Crystal	Case	Functional	Remark	Result
aqueous-phase ligand exchange [Ba(H2O)9]²⁺ + C2H4NO2⁻ → [Ba(C2H4NO2)(H2O)8]⁺ + H2O	ligand, in any protonation state: glycinate	LC-ωPBE-D3(BJ)/SMD//B3LYP-D4 with no outer waters	the same calculation in ωB97M-V/SMD missed its lab check; the method's mean absolute error on like measurements is 8.8 log units	log10 of the binding constant at 25 °C 1.9
α-cristobalite SiO2(101) with 4.9 single silanols per nm²	reaction O-AlMe2* + N2H4 → O-AlMe(NHNH2)* + CH4 (co-reactant's ligand exchange; following O-H* + AlMe3 → O-AlMe2* + CH4; the grafted Al is bonded to one O and one OH of the surface), 1.63 nm² cell	r²SCAN+rVV10	-	Al-N distance at the transition state (a bond that the reaction forms) 1.98 Å; H-O distance at the transition state (a bond that the reaction forms) 1.62 Å; H-C distance at the transition state (a bond that the reaction forms) 1.28 Å; N-H distance at the transition state (a bond that the reaction breaks) 1.06 Å; O-H distance at the transition state (a bond that the reaction breaks) 1.38 Å; Al-C distance at the transition state (a bond that the reaction breaks) 2.10 Å